Computed values

[r²SCAN with the coupling to phonons] Sc3SiSe2 (space group C2/c): Sommerfeld coefficient γ in r2SCAN, with any correction for spin-orbit coupling = 5.55 mJ/(mol K²)